compound; space group; system; theory; result
MgVO2; I41/amd; (100) surface, on: cation, u: V 3; r2SCAN+U with 3 eV on V; "CO adsorption energy at a metal or metalloid cation site -0.86 eV; H2O adsorption energy at a metal or metalloid cation site -0.64 eV; cation-site adsorption energy of CO relative to that of H2O -0.22 eV"
monoclinic Ni3SiO5; C2/m, No. 12; -; r2SCAN+U; "mass density 5.47 g/cm3; energy relative to competing phases 50 meV per atom"
monoclinic ordered Cs0.5Rb0.5InSbTe; P2_1/c, No. 14; -; r2SCAN+rVV10; V/N 41.3 Å³ per atom
triclinic Ag8CuMg15Ga7TiS32; P1, No. 1; -; r2SCANh; calculated VBM–CBM gap 1.95 eV
cubic NbIn4; Im-3m, No. 229; -; r²SCAN; calculated VBM–CBM gap 0.00 eV
orthorhombic barium platinate; Pbca, No. 61; -; HSE; calculated minimum direct energy gap 3.77 eV
P4S7; P21/c; -; r²SCAN; electronic contribution to the dielectric constant from r2SCAN 4.85
monoclinic RbSiF5; C2, No. 5; (001) facet; r2SCAN+rVV10; surface energy γ 0.04 J/m^2
monoclinic La17GdCu6O36; C2/m, No. 12; -; r2SCAN+U; bulk modulus B 129 GPa
monoclinic Ca2Sn3O8; C2/m, No. 12; -; r²SCAN; V/N 13.9 Å³ per atom
trigonal SrNiTeO6; P312, No. 149; -; r2SCAN+U; net magnetic moment μ 0.00 μB per atom
rhombohedral Ir8O; R-3m, No. 166; -; r²SCAN; "mass density 20.28 g/cm3; cohesive energy (E_coh) 6.52 eV atom⁻¹; total DOS at the Fermi energy 0.799 per eV per atom"